Calculated properties

Crystal, Symmetry, Case, Functional, Remark, Result
gas-phase dissociative ionization e⁻ + SiH(NMe2)3 → SiH(NMe2)2 + NMe2⁺ (rearranged) + 2 e⁻, -, -, CCSD(T)//ωB97X-D3(BJ), not checked against measurements, thermochemical reaction threshold ΔE(0 K) 9.93 eV
product-complex minimum on the gas-phase potential energy surface for the protolysis Ir(NH2)F5 + NH3 → Ir(NH2)2F4 + HF, -, quartet electronic state, ωB97X-D3(BJ), -, d(H–F) for the bond formed by the reaction 0.96 angstrom; Mayer bond order of the H–F bond formed in the reaction 0.88
monoclinic HfO2, P21/c, "copper–lanthanum complex (Cu(i)–La(Hf)), charge -2, atom: O with 1 Cu at 2.00 Å, 2 Hf at 2.07 to 2.13 Å, 1 La at 2.43 Å and 1 O at 2.59 Å, 2.0 Å from the defect", HSE06 ΔSCF on r²SCAN geometries, such values missed their lab check, O 1s XPS chemical shift vs. the equivalent site in the defect-free crystal -1.00 eV; O 1s core-level binding energy shift relative to the average over O sites in the perfect crystal -1.26 eV
α-cristobalite SiO2(101) slab with single (Q3) silanols at a coverage of 4.9 nm⁻², -, "N atom (in C4H11N2Sb; bonded to 2 C and Sb; accepting an H bond from O) of the adsorbed product of the step O-Sb(NMe2)2* + H → O-Sb(NMe2)(NMeCH2)* + H2 (earlier: Sb(NMe2)3 binds at O-H and loses NMe2 as HNMe2), at a coverage of 0.61/nm²", PBEsol ΔSCF on r²SCAN+rVV10 geometries, "not checked against measurements; the product may have lower forms; less sure, as electrons probably drifted into a level that the hole pulls down", core-level N 1s binding-energy shift (relative to N bonded to 2 C and Sb in gaseous Sb(NMe2)3) 0.81 eV
a shorted capacitor of wurtzite Ga0.67Sc0.33N (0001) between Ti-ended TiB2(0001) electrodes, -, "8 cation planes thick, ordered alloy with zigzag chains of the rarer cation, AlB2-type TiB2 strained to fit the film, single domain, planes counted from the interface that the polarization points away from", r²SCAN+rVV10, not checked against measurements; the electrode is strained by up to 5.3%; an interface reacted, plane-resolved DOS at E = EF in cation plane no. 1 0.19 per eV per cation; plane-resolved DOS at E = EF in cation plane no. 2 0.074 per eV per cation; plane-resolved DOS at E = EF in cation plane no. 3 0.0085 per eV per cation; plane-resolved DOS at E = EF in cation plane no. 4 0.0017 per eV per cation; plane-resolved DOS at E = EF in cation plane no. 5 0.00069 per eV per cation; plane-resolved DOS at E = EF in cation plane no. 6 0.0054 per eV per cation
AlN, -, "nitrogen–zirconium complex (N(i)–Zr(Al)), charge -1, spin 1/2, about C1 symmetry, nucleus: N with 4 Al at 1.82 to 1.96 Å, 4.5 Å from the atom with the most spin", PBEsol on HSE06 geometries, this charge is never the stable one, a_iso(¹⁴N) 14.7 MHz; dipolar hyperfine coupling T of ¹⁴N (A∥ = A_iso + 2T) 3.38 MHz; quadrupolar coupling constant CQ for nitrogen-14 -0.65 MHz; local spin population from Voronoi analysis 0.068 electrons
"amorphous multicomponent oxide with In, Ga and Zn cations in a mole ratio of 3:2:1", -, "O atom (bonded to 2 In and 1 Ga; 3.67 Å from the defect) at interstitial H (charge -1; as H on metal; nearest metals In at 1.8 Å, Ga at 2.0 Å, Zn at 2.0 Å, Ga at 2.8 Å and Ga at 3.1 Å)", r²SCAN, such values missed their lab check; a learned potential made the glass; usually not the lowest form at this charge, NQCC C_Q for ¹⁷O 4.58 MHz; quadrupolar asymmetry 0.51
reaction TaCp2* → Ta(cyclo[CCHCHCHCH])(Cp)* + H* on N-terminated ε-TaN(10-11), -, -, rev-vdW-DF2, "the barrier may be too low, as DFT didn't follow the whole path; the barrier may be far too high, as the path may not begin at the reactant's lowest pose", "r(C···H) of the scissile bond in the transition structure 1.30 angstrom; rigid-slab imaginary frequency at the first-order saddle point, given as a positive number 517 1/cm; Q_ads^TS (Bader, net) -0.51 e; zero-point energy contribution to the forward activation barrier -0.21 eV"
"a 3-atom Co cluster on Si0.5Ge0.5(100)-(2×1), with one H on each dimer atom", -, "lowest form found, including any reaction with the surface", r²SCAN+rVV10, "an atom lies within the surface; it reacts with the surface, and a lower structure may well be missing", shortest adsorbate–Si(surface) distance 2.18 angstrom; Bader charge transfer from the cluster to the support (positive when the cluster loses electrons) -1.03 e; net Hirshfeld spin moment of the cluster 2.5 μB
product-complex minimum on the gas-phase potential energy surface for the protolysis Pt(OH)F5 + H2O → Pt(OH)2F4 + HF, -, triplet state, r²SCAN-D4//ωB97X-D3(BJ), not checked against measurements; strong spin-orbit coupling is left out, 298 K enthalpy referenced to the isolated reactants -54.5 kJ mol⁻¹
monoclinic HfO2(001) on amorphous SiO2, -, O atom (bonded to 1 Si at 1.57 Å and 1 Hf at 2.00 Å with an angle of 152°; 3.1 Å from the defect's centre; 1.5 Å into the amorphous SiO2 from the interface) at an O vacancy with added 2 H (charge -2; 1.2 Å into the monoclinic HfO2 from the interface) in a stack, HSE06 ΔSCF, atoms' shifts narrowly missed their lab check; one small model of the interface; includes this model's interface dipole, O 1s core-level shift relative to the mean binding energy inside the defect-free monoclinic HfO2 -0.79 eV
bare (-111) surface of monoclinic ZrO2, -, "O atom (bonded to C and Si, and to Zr of the surface; one of 3 alike) of intact adsorbed Si(OEt)4, at a coverage of 0.75/nm²", r²SCAN on r²SCAN+rVV10 geometries, -, "atoms-in-molecules (AIM) charge on O in the ground state -1.37 e; Bader charge on core-ionised O, counting the hole's positive charge -0.80 e; core-hole-induced increase in the adsorbate's Bader electron count (overestimates CT) 0.17; range (max − min) of O 1s shifts over like atoms in the initial-state approximation 0.27 eV"
the gas-phase ion-pair formation e⁻ + AsMe2(OiPr) → AsMe2⁻ + OiPr⁺ (rearranged) + e⁻, -, -, r²SCAN-D4//ωB97X-D3(BJ), not checked against measurements, thermochemical reaction threshold ΔE(0 K) 8.03 eV
diffusion of the pair of substitutional Mo and a vacancy on Al sites in bulk CsCl-type IrAl, -, -, r²SCAN, not checked against measurements; not relaxed in its magnetic state, activation barrier for migration 3.76 eV
glassy TeO2, -, "reaction Te-O + H2O → Te-OH + H-O of one molecule with one Te-O bond, initial state with the molecule next to one representative site: d(Te–O) = 2.13 Å, ∠Te–O–Te = 132°, attacked Te neighbors 4 O, leaving O neighbors 2 Te", r²SCAN+rVV10, a learned potential made the glass; other bonds change too, Te–O distance (attacked atom to leaving atom) 2.16 angstrom; r(Te_attacked–O_molecule) 2.66 angstrom; d(O_molecule–H_transferred) 1.02 angstrom; distance between the leaving O and the transferred H 4.11 angstrom
amorphous gallium zinc oxide with an atomic Ga:Zn ratio of 1:1, -, "O atom (neighbours Ga at 1.82 Å (which has 4 O), Ga at 1.84 Å (4 O), Zn at 2.01 Å (4 O); 2.84 Å from the defect) at an O vacancy holding one H (charge +1; as H on metal; the missing O was bonded to 2 Ga and 1 Zn; nearest metals Ga at 1.8 Å, Zn at 2.0 Å, Ga at 2.8 Å, Ga at 3.5 Å and Ga at 3.6 Å)", r²SCAN, "not checked against measurements; a learned potential made the glass; without the cell's charged background, about 0.2 eV higher per unit of positive charge; with the core hole its sign may differ", "initial-state ΔBE(O 1s) vs. the O mean in the defect-free film 0.18 eV; ΔEB(O 1s, initial state) with respect to the same site in the defect-free cell 0.44 eV"
reaction Ru(EtCp)(dmpd)(g) + 9 CH3OH(g) → Ru(s) + 9 CO(g) + 14 CH4(g), -, "dmpd: 2,4-dimethylpentadienyl", CCSD(T) with measured sublimation enthalpies, -, ΔrH(298 K) -3.79 eV
OH⁻-induced rupture of the Si-O linkage in the Si(OSiH3)2(OH)-OH cluster (a model of SiO2) in aqueous solution, -, "extra explicit waters: 3, etchant: 1 M, mechanism: associative", LC-ωPBE-D3(BJ)/SMD//B3LYP-D4, this method missed its lab check; the change with temperature is unreliable, log10(k_Eyring/s⁻¹) per bond at 80 °C with 1 mol/L etchant 3.5
hydroxylated (010) surface of β-Ga2O3 with OH densities of 5.8 nm⁻² (terminal) and 5.8 nm⁻² (bridging), -, "surface O atom (bonded to 2 Ga, and to Zr of the adsorbate; 1.6 Å below the adsorbate-free surface's top heavy atom) beside the adsorbed product of the step O-H* + ZrCp(NMe2)3 → O-Zr(C5H5)(NMe2)2* + HNMe2, at a coverage of 0.73/nm²", PBEsol ΔSCF on r²SCAN+rVV10 geometries, "its lab check passed, but had no case like this; the product may have lower forms", "O 1s binding energy (referenced to the vacuum level of the adsorbate-free surface, calibrated to one measured line) 535.13 eV; ΔBE(O 1s) vs. the substrate peak -0.64 eV"
solid V(NMe2)4, -, "molecular crystal, SG P-1, 4 f.u./primitive cell", r²SCAN+rVV10//rev-vdW-DF2, the same calculation in rev-vdW-DF2 missed its lab check on differences between like compounds; melting and decomposition are ignored, "log10 VP (Pa, -25 °C) -2.5; log10 VP (Pa, 75 °C) 2.9"
amorphous gallium zinc oxide with an atomic Ga:Zn ratio of 2:1, -, "Ga atom (bonded to 4 O; 3.29 Å from the defect) at an O vacancy holding two H (charge +2; as one H on metal and a hydroxyl; the missing O was bonded to 2 Ga and 1 Zn; nearest metals Ga at 1.7 Å, Zn at 2.0 Å, Ga at 2.5 Å, Zn at 2.9 Å and Ga at 3.1 Å)", r²SCAN, "not checked against measurements; a learned potential made the glass; includes a lasting rearrangement of the glass; without the cell's charged background, about 0.2 eV higher per unit of positive charge; with the core hole its sign may differ", "initial-state ΔBE(Ga 1s) vs. the Ga mean in the defect-free film 0.53 eV; ΔEB(Ga 1s, initial state) with respect to the same site in the defect-free cell 0.15 eV"
SiO2 on Si0.75Ge0.25(110) strained to Si, -, "Si dangling bond (backed by three Si, a centre of the Pb family) near the interface, 0.7 Å into the Si0.75Ge0.25 from interface 2, total charge 0, reaction: Si• + HF → Si-F + H", r²SCAN + transition-state theory with a kT/h prefactor, "one path at one site in one model; the released atom ends up bonded, not free; not checked against measurements", "decadic logarithm of the forward rate constant in 1/s, corrected for zero-point energy, at 125 °C 3.7; decadic logarithm of the forward rate constant in 1/s, corrected for zero-point energy, at 400 °C 7.7; log10 of the reverse-reaction rate per second with zero-point vibrational energy correction, 125 °C -1.7; log10 of the reverse-reaction rate per second with zero-point vibrational energy correction, 400 °C 4.5"
zircon (ZrSiO4), -, "vanadium on the zirconium site, best-case growth conditions for incorporation, μ_V = -4.04 eV and μ_Zr = -7.63 eV with the elemental standard states as zero", r²SCAN with HSE06 band edges, not checked against measurements, charge-state +1 formation energy (EF at the VB maximum) 0.10 eV; charge-state 0 formation energy (EF at the VB maximum) 1.91 eV; charge-state -1 formation energy (EF at the VB maximum) 4.81 eV; charge-state -2 formation energy (EF at the VB maximum) 9.93 eV; defect formation enthalpy with the Fermi energy at midgap 1.59 eV
AuAl2, Fm-3m, "Si migration by the vacancy mechanism, on Al's site, paired with a vacancy of Al", optB86b-vdW on r²SCAN geometries, not checked against measurements; activation energies built on it missed their lab check, activation energy for migration in three dimensions 1.08 eV; energy of the highest solute–vacancy exchange transition state above the lowest-energy solute–vacancy pair 1.08 eV